Simulation summary

| Formula | Space group | System | Theory | Remark | Result |
|---|---|---|---|---|---|
| KScTi2O6 | #15 | - | WC | - | mean electron effective mass 1.71 electron masses |
| KZnSb | #194 | (11-20) face, film thickness 9.0 Å | r²SCAN | - | surface energy 0.47 J/m² |
| ZrNbSe2Te2 | #10 | neutral Vac_{Se} center, 24-atom simulation cell, with respect to the elemental phases | HSE06+D3(BJ) | doubtful: it includes the strain energy of another functional's geometry | formation energy 2.37 eV |
| Y2ScGa6 | #191 | (10-10) face, film thickness 12.7 Å | GGA-PBEsol | - | density of states within about 0.2 eV of the Fermi level 0.528 states/eV per atom |
| WPd8 | I4/mmm | - | SevenNet-0 (machine-learned potential) | - | shear modulus (Hill average) 46.85 GPa; Young's modulus (Hill average) 128.9 GPa; elastic constant C11 256.2 GPa; elastic constant C12 110.8 GPa; elastic constant C13 154.6 GPa; elastic constant C33 205.6 GPa |
| LiPoO2Br | #11 | (010) face, film thickness 8.2 Å | r²SCAN | - | computed smallest direct gap 3.178 eV |
| HfRh6Sn | #123 | Pb_{Sn} center, 1/4 substitution | GGA-PBEsol | - | substitution energy 1.29 eV |
| BaCdOS | P63mc | (11-20) surface, 6.3 Å film | HISS | - | ionization potential 5.65 eV |
| Sc8CS4 | #166 | neutral Ar_{i} center, 26 atoms/cell | BEEF-vdW | - | density of states within about 0.4 eV of the Fermi level 0.573 states/eV per atom |
| LaPdAuSn2 | #129 | neutral Vac_{Au} center, 30 atoms/cell | r²SCAN+SOC | - | density of states within about 0.4 eV of the Fermi level 0.437 states/eV per atom |
| InGa3Al2As6 | Pm | neutral In-on-Ga antisite (site 1 of 3), 48-atom cell, from the pure elements | GGA-PBEsol | - | formation energy 0.25 eV |
| MgScGa | #157 | - | GGA-PBEsol | - | density of states within about 0.4 eV of the Fermi level 0.440 states/eV per atom |
| MnFe2Ni2 | #166 | Ga_{Fe} center, 1/14 substitution | r²SCAN+rVV10 | - | density of states within about 0.4 eV of the Fermi level 0.746 states/eV per atom; spin polarisation near the Fermi level -56.84 %; net spin moment of the cell 73.44 μB; largest spin moment on one atom 3.675 μB |
| Ta2CrB2 | #127 | Ti_{Cr} center, 1/6 substitution | r²SCAN | - | lattice constant a 5.946 Å; lattice constant c 3.231 Å; mean distance from the doped site to its 4 nearest neighbours 2.414 Å; change in volume per atom 1.261 % |
| BeZnTe2 | #122 | Ga_{Zn} center, 1/8 substitution | GGA-PBEsol | doubtful | net spin moment of the cell 0.100 μB; largest spin moment on one atom 0.025 μB |
| ScBiS2 | #15 | - | vdW-DF-C09 | - | volume 24.3 Å³ per atom |